At the optB88-vdW//rev-vdW-DF2 level, the reaction CH2NCH2CH2N* → CHNCH2CH2N* + H* on Al/Ni-terminated NiAl(110) (remark: not checked against measurements) shows a reaction energy at infinite separation of the adsorbed species of 0.05 eV.
According to hybrid DFT (HSE06), Co on Ge's site in zinc-blende GeSi [F-43m] (remark: less sure for a partly filled d or f shell; this method missed its lab check) has a (0/-) thermodynamic transition level above the valence band edge of 0.58 eV and a (0/-) thermodynamic transition level below the conduction band edge of 0.51 eV.
At the DFT (r2SCAN) level, an O atom (bonded to 1 In and 2 Ga; 2.83 Å from the defect) at interstitial H (charge -1; as H on metal; nearest metals In at 2.0 Å, In at 2.0 Å, Zn at 2.4 Å, Zn at 2.9 Å and In at 3.1 Å) in a-InGaZnO4 (low density, 5.53 g/cc) (remark: not checked against measurements; a learned potential made the glass; usually not the lowest form at this charge; without the cell's charged background, about 0.2 eV higher per unit of positive charge; with the core hole its sign may differ) shows an initial-state oxygen 1s core-electron binding energy minus its mean value in the film without defects of -0.17 eV and an initial-state oxygen 1s core-electron binding energy minus that of the same atom without the defect of -0.09 eV.
At the DFT (r2SCAN) level, H at an interstitial site in GaAs (charge state -1) (remark: such values missed their lab check; one k-point can split like atoms by about 0.3 eV) shows a mean As 3d BE shift vs. defect-free bulk in the initial-state approximation (3 atoms 2.9 Å from the defect centre, lower-valued of 2 groups at this distance) of -0.39 eV, an average initial-state As 3d core-level shift (CLS, binding-energy scale) from pristine bulk for 3 atoms in the shell 2.9 Å from the defect center, higher in value of the shell's 2 environments of -0.23 eV and an initial-state chemical shift of the arsenic 3d binding energy for one atom 4.6 Å from the centre of the defect, referenced to the perfect lattice of -0.64 eV.
At the transition-state theory on optB88-vdW//r2SCAN+rVV10 level, the reaction O-H* + Hf(NEtMe)4 → O-Hf(NEtMe)3* + HNEtMe (Hf(NEtMe)4 = tetrakis(ethylmethylamido)hafnium) at a full inhibitor layer of butanethiol (bound by BuSH + OH* → C4H9S* + H2O; 3.3 per nm²), less one molecule per cell, on a-HfO2 slab with 6.7 surface OH per nm² (supercell area 1.19 nm², p_gas = 10 Pa) (remark: not checked against measurements; one patch of a glass that a learned potential made; with estimated vibrations) shows a common logarithm of the net per-site reaction rate in s⁻¹ at 150 °C, competition from other reactions ignored of 4.1, a common logarithm of the net per-site reaction rate in s⁻¹ at 250 °C, competition from other reactions ignored of 4.1 and a common logarithm of the net per-site reaction rate in s⁻¹ at 350 °C, competition from other reactions ignored of 3.9.
At the CCSD(T) with measured sublimation enthalpies level, the reaction Ru(acac)2(CO)2(g) + 2 BH3(g) → Ru(s) + 2 BH2OC(CH3)(CHC(CH3)(O))(g) + 1/2 C2H4(g) + CO2(g) (acac: acetylacetonate) shows a heat of reaction at 298 K (ΔH) of -3.78 eV.
At the r2SCAN+rVV10 level, Ni adatom on free-standing 1H-WS2 monolayer with a WS_3 vacancy cut from the upper face, one W removed with three of its S neighbours (relaxed adsorption geometry, approach from above) (remark: this method missed its lab check) shows a height relative to the layer mid-plane (negative below) of -0.03 Å.
At the PBEsol on r2SCAN geometries level, V_W in a-W2N (average over sites) (remark: not checked against measurements; a learned potential made the glass; sites were chosen for an easy hop of the host's atom) shows an E_f (vs. bulk W) of 1.07 eV.
According to DD-r2SCAN, the Al vacancy in α-Al2O3 [#167] (overall spin moment 2 μB when the defect charge is +1, 3 μB when it is 0, metastable arrangement when it is 0) (remark: such values missed their lab check) has an Eem for electron capture at q = +1 (vertical, if radiative) of 2.79 eV, an optical ionization energy (vertical) for electron detrapping from charge 0 of 9.58 eV, a vertical emission energy for radiative hole capture at charge state 0 of 0.57 eV and an E_opt (vertical), hole photoionization to the valence band from charge +1 of 7.36 eV.
According to transition-state theory on r2SCAN+rVV10, the reaction [C2H2N3]* + MoO2Cl2 → Cl* + [C2H2N3]MoO2Cl* at a full inhibitor layer of 1,2,4-triazole (bound by triazole → C2H2N3* + ½ H2; 5.6 per nm²), less one molecule per cell, on bare TiN(100) surface (supercell area 1.78 nm², p_gas = 10 Pa) (remark: not checked against measurements; in the adsorbed product the ligand only bridges to the surface; the product can fall back, so it assumes a further step that takes 1 s; with estimated vibrations) has a common logarithm of the net per-site reaction rate in s⁻¹ at 250 °C, competition from other reactions ignored of 1.6, a common logarithm of the net per-site reaction rate in s⁻¹ at 400 °C, competition from other reactions ignored of 3.4 and a common logarithm of the net per-site reaction rate in s⁻¹ at 550 °C, competition from other reactions ignored of 1.2.
At the hybrid DFT (HSE06) level, a Ge dangling bond (backed by two Si and one Ge) near the interface of SiO2 on relaxed Si0.5Ge0.5(001) (0.9 Å into the Si0.5Ge0.5 from interface 1, total charge +1, reaction: Ge-H + H on an anion → bare Ge + H2) (remark: one path at one site in one model; this method missed its lab check) shows a reverse barrier of 0.51 eV.
According to DFT-PBEsol, rock-salt MgO ((001) film at 0% biaxial strain, space group Fm-3m, pseudocubic axes a ≤ b, single domain at 0 K and fixed strain) (remark: not checked against measurements; r2SCAN+rVV10 misses the rise in permittivity seen in real (Be,Mg)O films) has an effective dielectric constant perpendicular to the film plane over a ±1 MV/cm field range of 10.1, a through-thickness polarization induced by a 1 MV/cm field of 0.81 μC cm⁻² and an out-of-plane energy storage density at 1 MV/cm of 0.40 J/cm³.
According to r2SCAN+rVV10//rev-vdW-DF2, the reaction MoCp(CO)2(NO)* → MoCp(CO)(NO)* + CO* on Mo(321) (remark: this method puts whole depositions too far uphill) has a reaction energy at infinite separation of the adsorbed species of -0.27 eV.
According to LAK on r2SCAN geometries, a Ga atom (neighbours O at 1.86, 1.87 and 1.87 Å; nearest metal Ga at 2.94 Å; 1.53 Å from the defect) with the most spin in its sphere at an O vacancy (charge +1; the missing O was bonded to 2 Ga and 1 Zn; nearest metals Ga at 1.5 Å, Zn at 2.3 Å, Ga at 2.4 Å, Ga at 3.0 Å and Zn at 3.5 Å) in amorphous Ga-Zn-O with Ga:Zn = 5:1 (remark: a learned potential made the glass; this form is never the stable one in HSE06) has a s-projected atomic spin population (PAW sphere) of 0.148 electrons, a spin-up minus spin-down p occupancy of the atom's PAW sphere of 0.134 electrons and an atomic d spin population ρd within the PAW radius of -0.001 electrons.
At the rev-vdW-DF2 level, 5-atom silver cluster on the (111) surface of silicon, each top Si atom capped by one H (lowest-energy isomer identified, without surface reaction) (remark: the same calculation in r2SCAN+rVV10 missed its lab check; rests on an intact structure that is metastable against reacting with the surface; a cluster changed between flat and heaped in this method; the flat form isn't level) shows an E_(N−1) + E1 − EN (adsorbed clusters and isolated adatom) of 1.26 eV.
According to r2SCAN-D4/SMD//B3LYP-D4, the aqueous cleavage of the Si-Si bond of Si(SiH3)2(OH)-SiH3 (a cluster model of silicon) by water (no further explicit waters, etchant at 1 mol/L, direct path with no adduct) (remark: this method missed its lab check; a structure keeps a stray imaginary mode) has a complexation free energy at 25 °C (reactant complex minus separated reactants) of 4.4 kJ mol⁻¹.